Relaxed structures from a DFT study of Si(OEt)4 adsorbed on hydroxylated bixbyite In2O3(111), with 3.4 bridging OH per nm²

They can include metastable forms and reference structures, such as a clean host or a free molecule. Learned potentials proposed many of the starting structures, and made any amorphous part.

A slab (C8H32In48O82Si), relaxed in r2SCAN+rVV10 with the first 49 atoms held:
171
Lattice="14.3236 0 0 -7.1618 12.4046 0 0 0 35" pbc="T T F"
H 4.276 0.312 5.001
H 11.913 3.546 5
H 5.291 8.563 5
H 0.086 6.326 5.257
H -1.729 9.163 5.256
H 1.632 9.319 5.257
O 4.125 0.157 5.938
O 12.12 3.493 5.937
O 5.232 8.755 5.94
O -0.043 6.332 6.211
O 1.694 9.202 6.211
O -1.659 9.272 6.21
O 3.449 5.996 6.622
O -3.696 6.417 6.621
O 0.241 12.394 6.621
O 8.838 3.029 6.812
O 5.363 3.233 6.812
O 7.277 6.14 6.812
O 10.528 0.131 6.859
O 2.008 3.218 6.858
O 8.942 9.053 6.859
In -1.904 5.331 7.169
In 3.492 8.091 7.17
In -1.595 11.385 7.169
In 3.666 1.933 7.328
In 7.031 1.986 7.265
In 10.812 2.209 7.328
In 9.084 5.096 7.264
In 5.364 5.319 7.264
In 7 8.26 7.328
In -0.003 8.269 7.389
In 1.7 5.216 7.525
In -3.497 8.32 7.525
In 1.79 11.269 7.525
In 0.347 2.245 7.673
In -5.394 10.978 7.673
In 5.04 11.583 7.672
O 1.87 0.644 7.817
O 12.826 1.298 7.816
O 6.782 10.46 7.818
O -0.257 4.351 8.133
O 3.517 10.007 8.134
O -3.268 10.448 8.133
O 5.279 0.783 8.196
O 11.002 4.181 8.196
O 5.197 7.437 8.195
O -1.653 7.294 8.305
O 1.667 7.327 8.305
O -0.021 10.185 8.306
O 7.328 2.255 9.339
O 5.488 4.963 9.337
O 8.731 5.218 9.354
O 10.53 1.85 9.534
O 3.485 2.358 9.507
O 7.464 8.202 9.556
O 1.956 4.888 9.676
O -3.912 8.264 9.703
O 1.941 11.639 9.694
O 0.294 2.016 9.833
O -5.559 11.145 9.829
O 5.249 11.645 9.834
In 2.064 0.878 10.149
In 12.532 1.344 10.139
In 6.886 10.19 10.15
In 5.424 1.295 10.2
In 10.491 4.05 10.22
In 5.592 7.071 10.21
In 0.014 4.133 10.288
In -3.568 10.342 10.287
In 3.559 10.335 10.301
In 7.183 4.142 10.403
In 3.832 4.227 10.444
In 1.797 6.933 10.441
In 8.751 1.188 10.481
In 8.918 6.985 10.55
In -2.052 7.386 10.459
In 0.235 10.469 10.473
O -0.279 6.245 10.75
O 1.876 9.031 10.781
O -1.625 9.512 10.813
O 3.905 0.003 10.924
O -1.928 3.385 10.907
O 5.186 9.043 10.927
O 6.862 0.034 11.129
O 3.778 6.429 11.113
O 10.837 5.932 11.173
O 5.594 3.057 11.359
O 7.023 6.051 11.44
O 8.894 3.348 11.462
O 12.657 0.919 12.265
O 1.653 0.991 12.285
O 7.182 10.51 12.273
O 0.295 3.912 12.436
O 3.316 4.068 12.441
O -3.938 10.241 12.393
O 9.105 0.806 12.483
O 3.595 10.663 12.475
O 9.057 7.423 12.623
O 1.514 6.976 12.779
O -1.805 7.578 12.808
O 0.315 10.168 12.844
In -0.287 5.987 12.92
In -1.671 3.014 13.048
In 2.086 9.098 12.96
In -1.897 9.635 13.042
In 5.344 9.447 13.075
In -3.687 12.354 13.08
In 0.004 0.01 13.178
In 3.484 6.056 13.294
In 0.116 12.349 13.32
In 10.845 0.158 13.447
In 1.893 2.922 13.442
In 5.207 3.152 13.424
In -3.561 6.377 13.386
In 8.755 9.351 13.436
In 8.938 2.823 13.524
In 7.221 6.349 13.537
O -1.939 5.001 13.694
O 6.974 2.044 13.842
O 3.779 8.153 13.77
O -1.841 11.582 13.79
O 5.419 5.229 13.858
O 3.656 1.837 14.045
O 10.938 2.228 13.997
O 8.971 5.028 14.04
O 6.901 8.398 14.009
O 0.022 1.94 14.377
O -5.507 11.451 14.377
O 5.465 11.472 14.384
O -3.782 8.643 14.547
O 2.119 4.791 14.669
O 1.928 11.919 14.696
H -0.14 1.937 15.326
H 5.532 11.332 15.334
H -5.414 11.56 15.329
H -1.485 7.185 15.54
H -3.787 8.477 15.494
H 2.293 4.755 15.614
O 10.511 5.9 15.67
H 1.897 11.833 15.653
O 8.853 3.376 15.761
Si 9.017 5.054 15.827
O 7.594 6.005 15.766
H 5.303 7.483 15.838
H -2.11 4.799 15.975
H 5.816 5.097 16.243
H 8.142 1.596 16.397
H 10.668 1.587 16.432
C -2.643 5.616 16.462
C -1.759 6.839 16.541
C 6.472 5.864 16.664
C 8.728 2.417 16.819
C 5.726 7.17 16.793
H -0.841 6.599 17.083
H -2.253 7.663 17.061
H 6.387 7.963 17.148
C 10.087 1.944 17.285
O 9.093 5.034 17.534
H -2.961 5.292 17.453
H 4.912 7.048 17.512
H 8.167 2.866 17.638
H 6.846 5.515 17.627
H 10.629 2.766 17.756
H 9.977 1.139 18.017
H 8.408 6.942 17.973
H 10.129 6.695 18.216
C 9.149 6.206 18.314
C 8.903 5.851 19.766
H 7.918 5.397 19.889
H 9.65 5.133 20.112
H 8.957 6.739 20.399

A slab (C8H32In48O82Si), relaxed in r2SCAN+rVV10 with the first 49 atoms held:
171
Lattice="14.3236 0 0 -7.1618 12.4046 0 0 0 35" pbc="T T F"
H 4.276 0.312 5.001
H 11.913 3.546 5
H 5.291 8.563 5
H 0.086 6.326 5.257
H -1.729 9.163 5.256
H 1.632 9.319 5.257
O 4.125 0.157 5.938
O 12.12 3.493 5.937
O 5.232 8.755 5.94
O -0.043 6.332 6.211
O 1.694 9.202 6.211
O -1.659 9.272 6.21
O 3.449 5.996 6.622
O -3.696 6.417 6.621
O 0.241 12.394 6.621
O 8.838 3.029 6.812
O 5.363 3.233 6.812
O 7.277 6.14 6.812
O 10.528 0.131 6.859
O 2.008 3.218 6.858
O 8.942 9.053 6.859
In -1.904 5.331 7.169
In 3.492 8.091 7.17
In -1.595 11.385 7.169
In 3.666 1.933 7.328
In 7.031 1.986 7.265
In 10.812 2.209 7.328
In 9.084 5.096 7.264
In 5.364 5.319 7.264
In 7 8.26 7.328
In -0.003 8.269 7.389
In 1.7 5.216 7.525
In -3.497 8.32 7.525
In 1.79 11.269 7.525
In 0.347 2.245 7.673
In -5.394 10.978 7.673
In 5.04 11.583 7.672
O 1.87 0.644 7.817
O 12.826 1.298 7.816
O 6.782 10.46 7.818
O -0.257 4.351 8.133
O 3.517 10.007 8.134
O -3.268 10.448 8.133
O 5.279 0.783 8.196
O 11.002 4.181 8.196
O 5.197 7.437 8.195
O -1.653 7.294 8.305
O 1.667 7.327 8.305
O -0.021 10.185 8.306
O 7.273 2.274 9.339
O 8.701 5.221 9.339
O 5.433 4.953 9.355
O 10.531 1.839 9.505
O 7.455 8.195 9.534
O 3.483 2.365 9.558
O 1.958 4.886 9.703
O -3.889 8.266 9.696
O 1.945 11.655 9.676
O 0.284 2.017 9.827
O -5.551 11.128 9.834
O 5.264 11.653 9.832
In 2.05 0.869 10.149
In 12.525 1.35 10.147
In 6.89 10.183 10.137
In 5.397 1.31 10.21
In 10.483 4.051 10.198
In 5.572 7.064 10.217
In -0.019 4.145 10.285
In -3.571 10.319 10.301
In 3.572 10.352 10.287
In 8.739 1.206 10.443
In 7.138 4.153 10.404
In 0.255 10.496 10.441
In 1.784 6.936 10.459
In 8.918 6.987 10.483
In -2.021 7.371 10.478
In 3.808 4.232 10.555
O 1.89 9.041 10.749
O -0.263 6.238 10.822
O -1.6 9.513 10.782
O 12.359 3.38 10.92
O 5.193 9.044 10.908
O -3.268 12.374 10.927
O 6.86 0.059 11.112
O 10.858 5.927 11.129
O 3.768 6.422 11.167
O 5.558 3.062 11.442
O 8.871 3.317 11.358
O 6.974 6.033 11.465
O 12.632 0.937 12.283
O 1.627 0.965 12.271
O 7.198 10.506 12.263
O 9.136 0.838 12.44
O 0.252 3.859 12.38
O 3.623 10.708 12.434
O 9.072 7.484 12.487
O -3.873 10.187 12.475
O 3.35 4.147 12.64
O 1.511 7.055 12.807
O -1.792 7.589 12.848
O 0.361 10.229 12.778
In 2.12 9.167 12.917
In 5.392 9.459 13.048
In -1.763 9.659 12.96
In -1.703 3.034 13.076
In -0.216 5.925 13.064
In -3.696 12.311 13.073
In 14.309 0.001 13.175
In -3.588 6.33 13.319
In 0.169 12.394 13.293
In 10.84 0.18 13.441
In 1.833 2.909 13.438
In 8.982 2.933 13.421
In 3.44 6.153 13.365
In 5.207 3.08 13.538
In 7.408 6.337 13.528
In 8.766 9.316 13.451
O 3.806 8.237 13.694
O -1.953 5.014 13.789
O 9.058 5.017 13.84
O -1.794 11.599 13.77
O 7.078 2.076 13.855
O 3.59 1.783 14.007
O 10.896 2.249 14.045
O 5.485 5.253 14.035
O 6.931 8.369 14.004
O -0.008 1.905 14.376
O -5.505 11.405 14.383
O 5.467 11.456 14.375
O 1.454 4.806 14.539
O -4.117 8.101 14.693
O 1.948 11.844 14.669
H -0.151 1.935 15.327
H 5.552 11.316 15.324
H -5.418 11.537 15.333
H 1.586 4.915 15.485
H 1.66 7.527 15.497
H -3.941 8.137 15.637
H 1.893 12.018 15.613
O 3.927 6.139 15.651
H 5.16 0.859 15.845
O 5.328 3.578 15.759
Si 5.419 5.288 15.822
O 6.919 6.053 15.766
H 4.039 8.163 15.967
H 6.989 2.474 16.24
H 9.345 5.202 16.378
C 3.584 7.294 16.445
H 8.23 7.454 16.409
C 2.084 7.462 16.503
C 6 2.674 16.662
C 5.225 1.386 16.799
C 7.745 6.564 16.821
H 1.602 6.63 17.021
H 1.835 8.381 17.038
H 4.208 1.578 17.151
C 8.765 5.532 17.243
H 4.009 7.173 17.441
H 5.727 0.738 17.521
O 5.383 5.351 17.529
H 6.124 3.178 17.62
H 8.266 4.665 17.681
H 7.108 6.859 17.655
H 3.358 5.249 17.971
H 9.443 5.95 17.991
H 4.24 3.749 18.18
C 4.322 4.838 18.3
C 4.561 5.177 19.757
H 4.613 6.259 19.894
H 5.507 4.749 20.093
H 3.759 4.785 20.386

A slab (C8H32In48O82Si), relaxed in r2SCAN+rVV10 with the first 49 atoms held:
171
Lattice="14.3236 0 0 -7.1618 12.4046 0 0 0 35" pbc="T T F"
H 4.276 0.312 5.001
H 11.913 3.546 5
H 5.291 8.563 5
H 0.086 6.326 5.257
H -1.729 9.163 5.256
H 1.632 9.319 5.257
O 4.125 0.157 5.938
O 12.12 3.493 5.937
O 5.232 8.755 5.94
O -0.043 6.332 6.211
O 1.694 9.202 6.211
O -1.659 9.272 6.21
O 3.449 5.996 6.622
O -3.696 6.417 6.621
O 0.241 12.394 6.621
O 8.838 3.029 6.812
O 5.363 3.233 6.812
O 7.277 6.14 6.812
O 10.528 0.131 6.859
O 2.008 3.218 6.858
O 8.942 9.053 6.859
In -1.904 5.331 7.169
In 3.492 8.091 7.17
In -1.595 11.385 7.169
In 3.666 1.933 7.328
In 7.031 1.986 7.265
In 10.812 2.209 7.328
In 9.084 5.096 7.264
In 5.364 5.319 7.264
In 7 8.26 7.328
In -0.003 8.269 7.389
In 1.7 5.216 7.525
In -3.497 8.32 7.525
In 1.79 11.269 7.525
In 0.347 2.245 7.673
In -5.394 10.978 7.673
In 5.04 11.583 7.672
O 1.87 0.644 7.817
O 12.826 1.298 7.816
O 6.782 10.46 7.818
O -0.257 4.351 8.133
O 3.517 10.007 8.134
O -3.268 10.448 8.133
O 5.279 0.783 8.196
O 11.002 4.181 8.196
O 5.197 7.437 8.195
O -1.653 7.294 8.305
O 1.667 7.327 8.305
O -0.021 10.185 8.306
O 5.448 4.926 9.338
O 8.714 5.16 9.34
O 7.315 2.228 9.355
O 3.49 2.361 9.532
O 7.464 8.199 9.505
O 10.531 1.833 9.559
O 1.94 4.907 9.696
O -3.907 8.262 9.677
O 1.946 11.658 9.705
O 0.295 2.035 9.834
O -5.565 11.138 9.832
O 5.271 11.643 9.825
In 2.054 0.875 10.137
In 6.889 10.172 10.147
In 5.408 1.303 10.212
In 12.543 1.339 10.153
In 10.489 4.019 10.209
In 5.572 7.052 10.198
In 0.004 4.155 10.303
In -3.592 10.324 10.287
In 3.579 10.315 10.284
In 7.153 4.104 10.402
In 8.906 6.964 10.445
In -2.059 7.378 10.444
In 3.806 4.234 10.48
In 1.782 6.975 10.483
In 0.261 10.479 10.461
In 8.754 1.179 10.556
O -0.282 6.264 10.785
O 1.885 9.063 10.832
O -1.615 9.523 10.754
O -1.926 3.386 10.931
O 5.216 9.012 10.917
O -3.272 12.382 10.911
O 10.838 5.91 11.114
O 3.756 6.442 11.125
O 6.867 0.058 11.154
O 8.889 3.27 11.436
O 7.012 6.02 11.36
O 5.606 3.026 11.461
O 12.666 0.928 12.277
O 1.618 0.982 12.261
O 7.196 10.47 12.282
O 9.027 7.486 12.444
O -3.928 10.184 12.432
O 3.702 10.701 12.369
O 0.27 3.959 12.476
O 3.3 4.117 12.483
O 9.046 0.811 12.658
O -1.882 7.604 12.782
O 0.291 10.21 12.822
O 1.48 7.066 12.85
In -1.841 9.659 12.923
In -0.323 6.051 12.967
In -1.659 3.049 13.081
In 2.141 9.278 13.086
In 5.385 9.411 13.074
In -3.741 12.343 13.05
In 7.163 12.391 13.176
In 3.465 6.137 13.314
In -3.66 6.348 13.298
In 0.059 12.339 13.326
In 1.866 2.938 13.45
In 7.289 6.306 13.426
In 8.745 9.293 13.441
In 10.885 0.124 13.452
In 9.044 2.962 13.525
In 5.123 3.253 13.528
O -1.899 11.581 13.718
O -1.989 5.052 13.773
O 5.439 5.34 13.842
O 3.797 8.205 13.782
O 8.984 5.081 13.861
O 3.601 1.82 14.003
O 7 2.146 14.025
O 10.98 2.214 14.02
O 6.927 8.309 14.044
O 0.035 1.934 14.384
O -5.494 11.411 14.375
O 5.524 11.443 14.378
O 2.36 11.161 14.568
O 2.178 4.796 14.692
O -4.076 8.165 14.674
H -0.118 1.943 15.334
H 5.571 11.297 15.328
H -5.407 11.552 15.324
H 2.237 11.168 15.521
O 7.103 0.324 15.575
H -4.209 8.027 15.616
O 8.584 2.729 15.701
H 2.189 4.864 15.651
Si 7.036 2.024 15.818
O 5.617 2.947 15.774
H -0.493 10.761 15.762
H -2.583 12.08 16.075
H 10.387 3.515 16.154
H 8.713 5.341 16.292
H 4.746 5.366 16.287
H 3.683 3.054 16.357
C -0.52 11.649 16.399
C 9.434 3.365 16.667
C 4.663 3.275 16.79
C -1.925 11.858 16.917
C 8.863 4.679 17.146
C 4.778 4.733 17.176
H 0.19 11.49 17.215
H -2.275 10.947 17.408
O 6.985 1.993 17.517
H 9.608 2.679 17.497
H 5.194 0.276 17.631
H 4.822 2.627 17.651
H 7.913 4.525 17.657
H 5.718 4.922 17.695
H 3.959 5.01 17.848
H 9.559 5.152 17.843
H 8.675 0.898 18.035
C 7.734 1.277 18.464
H 7.164 0.397 18.796
H 8.62 3.009 19.427
C 8.012 2.141 19.68
H 7.069 2.501 20.098
H 8.531 1.564 20.448

A slab (C8H32In48O82Si), relaxed in r2SCAN+rVV10 with the first 49 atoms held:
171
Lattice="14.3236 0 0 -7.1618 12.4046 0 0 0 35" pbc="T T F"
H 4.276 0.312 5.001
H 11.913 3.546 5
H 5.291 8.563 5
H 0.086 6.326 5.257
H -1.729 9.163 5.256
H 1.632 9.319 5.257
O 4.125 0.157 5.938
O 12.12 3.493 5.937
O 5.232 8.755 5.94
O -0.043 6.332 6.211
O 1.694 9.202 6.211
O -1.659 9.272 6.21
O 3.449 5.996 6.622
O -3.696 6.417 6.621
O 0.241 12.394 6.621
O 8.838 3.029 6.812
O 5.363 3.233 6.812
O 7.277 6.14 6.812
O 10.528 0.131 6.859
O 2.008 3.218 6.858
O 8.942 9.053 6.859
In -1.904 5.331 7.169
In 3.492 8.091 7.17
In -1.595 11.385 7.169
In 3.666 1.933 7.328
In 7.031 1.986 7.265
In 10.812 2.209 7.328
In 9.084 5.096 7.264
In 5.364 5.319 7.264
In 7 8.26 7.328
In -0.003 8.269 7.389
In 1.7 5.216 7.525
In -3.497 8.32 7.525
In 1.79 11.269 7.525
In 0.347 2.245 7.673
In -5.394 10.978 7.673
In 5.04 11.583 7.672
O 1.87 0.644 7.817
O 12.826 1.298 7.816
O 6.782 10.46 7.818
O -0.257 4.351 8.133
O 3.517 10.007 8.134
O -3.268 10.448 8.133
O 5.279 0.783 8.196
O 11.002 4.181 8.196
O 5.197 7.437 8.195
O -1.653 7.294 8.305
O 1.667 7.327 8.305
O -0.021 10.185 8.306
O 7.312 2.245 9.331
O 5.446 4.946 9.331
O 8.719 5.212 9.331
O 10.548 1.845 9.525
O 3.483 2.345 9.525
O 7.448 8.212 9.525
O 1.943 4.884 9.69
O -3.906 8.276 9.69
O 1.957 11.646 9.69
O 0.291 2.024 9.843
O -5.558 11.138 9.844
O 5.26 11.646 9.844
In 2.059 0.872 10.161
In 5.415 1.282 10.207
In 12.535 1.349 10.162
In 10.501 4.051 10.207
In 5.561 7.07 10.207
In 6.885 10.182 10.162
In 0 4.14 10.31
In -3.578 10.331 10.309
In 3.573 10.335 10.31
In 7.159 4.135 10.367
In 8.759 1.198 10.467
In 3.816 4.216 10.469
In 1.786 6.927 10.456
In 8.902 6.989 10.469
In -2.058 7.391 10.456
In 0.266 10.488 10.456
O -0.291 6.255 10.775
O 1.888 9.025 10.775
O -1.601 9.526 10.774
O -1.934 3.393 10.946
O 5.188 9.034 10.947
O -3.261 12.381 10.946
O 6.875 0.048 11.138
O 10.839 5.932 11.14
O 3.763 6.422 11.139
O 5.599 3.041 11.38
O 8.886 3.33 11.379
O 6.992 6.032 11.381
O 12.643 0.948 12.294
O 1.656 0.988 12.291
O 7.181 10.473 12.293
O 9.131 0.847 12.473
O 0.269 3.955 12.481
O 3.328 4.069 12.475
O 9.018 7.485 12.476
O -3.872 10.186 12.477
O 3.599 10.661 12.481
O 1.493 6.984 12.813
O -1.861 7.617 12.812
O 0.365 10.205 12.813
In -0.345 6.029 12.955
In 2.11 9.092 12.955
In -1.771 9.685 12.953
In -1.681 3.045 13.107
In 5.365 9.428 13.11
In -3.691 12.335 13.106
In 0 -0.001 13.193
In 7.325 0.002 13.33
In 3.499 6.056 13.332
In 10.655 6.344 13.332
In 8.962 2.947 13.449
In 10.845 0.169 13.458
In 1.883 2.925 13.463
In 5.228 3.164 13.452
In 7.285 6.293 13.453
In 8.753 9.309 13.464
O -2 5.048 13.791
O 3.788 8.15 13.79
O -1.794 11.61 13.787
O 7.048 2.119 13.904
O 8.96 5.045 13.905
O 5.47 5.238 13.904
O 10.895 2.266 14.05
O 3.672 1.831 14.057
O 6.911 8.307 14.062
O 0.039 1.941 14.374
O -5.494 11.403 14.351
O 5.463 11.469 14.365
O 2.174 4.781 14.7
O -4.108 8.13 14.699
O 1.933 11.899 14.7
H -0.073 1.874 15.34
H 5.614 11.405 15.327
H -5.491 11.59 15.31
H 2.309 4.764 15.652
H -4.189 8.022 15.651
H 1.88 12.029 15.65
H 11.898 1.366 16.122
H -3.072 11.928 16.138
H -1.679 3.735 16.22
H 4.773 9.196 16.194
H 2.653 1.533 16.402
H 7.233 9.522 16.401
O -5.616 12.279 16.948
C 12.322 1.77 17.045
H 11.089 3.511 16.997
O 6.285 11.255 17.021
O -0.589 1.448 17.081
C 12.15 3.266 17.073
C -3.21 12.39 17.119
C 2.665 0.766 17.183
C 5.278 9.065 17.153
C 6.567 9.844 17.206
H 4.795 0.662 17.271
H 5.493 8 17.255
Si 0.068 0.049 17.594
H 11.821 1.294 17.895
H -3.186 11.615 17.887
H -1.772 3.692 17.995
H 4.603 9.368 17.956
H 2.534 1.239 18.161
H 7.076 9.711 18.166
O 0.25 0.008 19.204
H 4.763 11.787 19.447
H 13.263 1.482 19.837
C 13.633 0.501 20.159
C 5.329 11.935 20.369
H 5.709 10.966 20.693
H -0.137 0.65 21.088
H 4.646 12.313 21.132

The free adsorbate (C8H20O4Si), relaxed in r2SCAN+rVV10:
33
C8H20O4Si
Si -0.161 0.129 -0.546
C 0.037 0.414 3.397
C -0.057 0.968 1.996
O -0.144 -0.117 1.072
H 0.918 -0.221 3.498
H -0.844 -0.184 3.631
H 0.109 1.225 4.123
H 0.822 1.58 1.762
H -0.94 1.609 1.89
C 3.481 1.383 -1.382
C 2.468 0.372 -0.902
O 1.16 0.918 -1.058
H 4.493 0.987 -1.277
H 3.308 1.623 -2.431
H 3.406 2.304 -0.803
H 2.545 -0.558 -1.477
H 2.643 0.123 0.153
C 0.913 -3.152 -0.111
C -0.431 -2.587 -0.514
O -0.283 -1.348 -1.205
H 1.552 -3.278 -0.986
H 1.41 -2.485 0.594
H 0.788 -4.126 0.367
H -0.944 -3.265 -1.201
H -1.065 -2.45 0.367
C -3.632 1.802 -1.383
C -2.741 0.707 -0.845
O -1.379 1.102 -0.998
H -3.42 1.977 -2.438
H -4.682 1.523 -1.279
H -3.462 2.732 -0.84
H -2.956 0.522 0.215
H -2.913 -0.231 -1.387
